Calculated properties

crystal  symmetry  system  functional  remark  result
Si–Si scission by H2O(l) at SiH2-Si in a Si(100) cluster model (edge site, H-terminated Si10 cage)  -  3 additional explicit water molecules, pure water, direct pathway without an adduct  LC-ωPBE-D3(BJ)/SMD//B3LYP-D4  this method missed its lab check; the change with temperature is unreliable; rough, as its top isn't a saddle  base-10 logarithm of the per-bond Eyring rate (s⁻¹) in neat water at 80 °C -9.8; base-10 logarithm of the per-bond Eyring rate (s⁻¹) in neat water at 160 °C -7.2
a-Ga-Zn-O (cation ratio Ga:Zn = 1:2)  -  Zn atom (bonded to 4 O; 3.00 Å from the defect) at an O vacancy holding one H (charge -1; as H on metal; the missing O was bonded to 2 Ga and 1 Zn; nearest metals Zn at 1.6 Å, Ga at 1.8 Å, Zn at 3.0 Å, Ga at 3.2 Å and Zn at 3.3 Å)  r2SCAN meta-GGA  such values missed their lab check; a learned potential made the glass; metals trap two of the electrons, and in HSE06 such forms are almost never as stable as charge +1  ⁶⁷Zn quadrupole coupling C_Q (eQV_zz/h) 14.8 MHz; asymmetry η_Q of the quadrupole coupling tensor 0.30
wurtzite GaN containing 25 at.% scandium relative to total cations  -  fully relaxed Ga36Sc12N48 supercell, one special quasi-random structure  DFT (PBEsol)  the same calculation in r2SCAN+rVV10 missed its lab check  high-frequency dielectric constant perpendicular to the c axis 6.15; ε_zz^∞ (z ∥ c) 6.35
hydroxylated α-Al2O3(0001) (15.3 bridging OH per nm²) with adsorbed IF5  -  0.73 intact molecules per nm²  RPBE-D3//r2SCAN+rVV10  not checked against measurements  E_ads (negative for stable adsorption) -1.29 eV
Si–H bond rupture in aqueous medium with F⁻ as the etching species (SiGe represented by the cluster Si(GeH3)(SiH3)(OH)–H)  -  3 additional explicit water molecules, 1 M etchant, associative mechanism  ωB97M-V/SMD//B3LYP-D4  this method missed its lab check  gas-phase electronic contribution to the activation free energy at 25 °C -36.6 kJ mol⁻¹; continuum solvation component of the Gibbs free energy barrier at 25 °C 73.1 kJ mol⁻¹; ΔZPE‡ at 25 °C -10.1 kJ mol⁻¹; ΔH_therm contribution to ΔG‡(25 °C) -2.9 kJ mol⁻¹; entropic contribution (−TΔS‡) to the Gibbs free energy of activation at 25 °C 60.3 kJ mol⁻¹
gaseous MoMe5⁺  -  triplet, rearranged, cation of: pentamethylmolybdenum  ωB97X-D3(BJ)  -  Hirshfeld charge q(Mo) 0.77 e; Mo Hirshfeld spin population 1.73
gas-phase dissociative electron attachment e⁻ + Sn(hmds)2 → Sn(hmds) + hmds⁻  -  hmds: bis(trimethylsilyl)amido  PBE0-D3(BJ)//ωB97X-D3(BJ)  not checked against measurements  0 K thermochemical limit for the reaction 0.83 eV
amorphous phase of In-Ga-Zn-O with 1:2:1 cation stoichiometry  -  In atom (neighbours O at 2.09, 2.09, 2.15, 2.18, 2.24 and 2.34 Å; nearest metal Ga at 2.96 Å; 5.2 Å from the defect) at an O vacancy (charge +1; the missing O was bonded to 1 In and 2 Ga; nearest metals Ga at 1.7 Å, In at 2.7 Å, Ga at 2.9 Å, Ga at 3.0 Å and Zn at 3.1 Å)  HSE06 on r2SCAN geometries  not checked against measurements; a learned potential made the glass; this method's Ga and In couplings were 30 to 70% too small in two measured radicals; the isotropic part lacks core polarization; this form is never the stable one in HSE06  ¹¹⁵In hyperfine tensor average (A_xx + A_yy + A_zz)/3 31.2 MHz; ¹¹⁵In HFCC (smallest-magnitude principal component) 30.0 MHz; ¹¹⁵In hyperfine coupling tensor principal component (intermediate in magnitude) 30.2 MHz; largest-magnitude principal value of the ¹¹⁵In hyperfine tensor 33.3 MHz
gaseous Si(O)H2  -  name: dihydridooxosilicon  binary-encounter-Bethe (BEB) theory on Hartree-Fock orbitals with an ωB97M-V threshold  not checked against measurements  total electron-impact ionization cross section at 12 eV 0.102 Å²; total electron-impact ionization cross section at 15 eV 0.560 Å²; total electron-impact ionization cross section at 20 eV 1.72 Å²; total electron-impact ionization cross section at 30 eV 3.48 Å²; total electron-impact ionization cross section at 50 eV 4.89 Å²; total electron-impact ionization cross section at 70 eV 5.22 Å²
interstitial H in amorphous Ga-Zn-O with an Ga/Zn atomic ratio of 1/5  -  mean over 4 sites with 3 Zn around the site, Fermi level at the conduction band minimum, against ½H2  HSE06 hybrid DFT  a learned potential made the glass; not checked against measurements  defect formation energy for q = -1, with only the hydride counted at q = -1 0.57 eV
amorphous SiO2 with 1.4 free OH per nm²  -  ligand transfer O* + NbCl5 → O-NbCl4* + Cl*, which hands Cl to a top Si atom (originally bonded to 4 O), 1.45 nm² supercell  r2SCAN+rVV10  not checked against measurements; a higher saddle may lie on the way; a lower path may exist; one patch of a glass that a learned potential made; the site is in a strained three-membered ring; the surface is metastable, as it has a lower form  reaction barrier with respect to the adsorbed reactant 0.89 eV; transition state energy with respect to the separated reactants -0.09 eV; reverse barrier 1.65 eV; overall barrier height, max(E_j − E_i) for state j after state i 0.89 eV
a-In-Zn-O (cation ratio In:Zn = 1:3)  -  O atom (bonded to 2 In and 2 Zn; 3.98 Å from the defect) at interstitial H (charge -1; as a hydroxyl; nearest metals Zn at 2.4 Å, Zn at 2.5 Å, Zn at 2.6 Å, Zn at 2.6 Å and Zn at 2.7 Å)  LAK on r2SCAN geometries  such values missed their lab check; a learned potential made the glass; it may ionize in a larger cell; metals trap two of the electrons, and in HSE06 such forms are almost never as stable as charge +1  NQCC C_Q for ¹⁷O 3.17 MHz
amorphous phase of In-Ga-Zn-O with 2:1:1 cation stoichiometry  -  O atom (bonded to 1 In, 2 Ga and 1 Zn at 1.83 to 2.27 Å), quenched, defect-free, sample ID 3  r2SCAN with semicore states  such values missed their lab check; a learned potential made the glass; the sign means little, as η is near 1  NQCC C_Q for ¹⁷O -3.50 MHz
Si  Fd-3m  ordered alloy formed by replacing 1 out of every 16 Si atoms with O, Si15O, Imm2, net charge 0, shear plane (111), shear direction [11-2], other σ_ij = 0  HSE06 on r2SCAN geometries  the cell distorts with no load, and only one orientation of that was followed; on a coarse k-mesh that may miss the band edges  E_g at the highest stress reached in r2SCAN (highest filled to lowest empty state, 0 if the impurity supplies carriers) 0.27 eV
In2O3 in the amorphous phase  -  O atom (bonded to 3 In at 2.06 to 2.13 Å), quenched, defect-free, sample ID 1  LAK on r2SCAN geometries  such values missed their lab check; a learned potential made the glass  NQCC C_Q for ¹⁷O 3.81 MHz
amorphous InGaZnO4 of low density (5.24 g/cm³)  -  O atom (bonded to 1 In and 2 Ga; 2.96 Å from the defect) at interstitial H (charge -1; as a hydroxyl; nearest metals Zn at 2.5 Å, Ga at 2.7 Å, In at 2.9 Å, Ga at 3.3 Å and Ga at 3.6 Å)  r2SCAN meta-GGA  such values missed their lab check; a learned potential made the glass; metals trap two of the electrons, and in HSE06 such forms are almost never as stable as charge +1; includes a lasting rearrangement of the glass  NQCC C_Q for ¹⁷O 5.81 MHz; asymmetry η_Q of the quadrupole coupling tensor 0.42